KMn5Cl12 (space group P21/m, monoclinic) by r2SCAN+U+rVV10 => saturation magnetization 0.65 T, spin polarization at the Fermi level 100 %
Rb3Sr2RhO6 (space group C2/m, monoclinic) by DFT-r2SCAN => saturation magnetization 0.11 T
C20H16Br2CuN8O8 (space group P-1, triclinic) by r2SCAN+rVV10 => saturation magnetization 0.021 T
Y2MnPdO6 (space group P21/c, monoclinic) by r2SCAN+U => saturation magnetization 0.51 T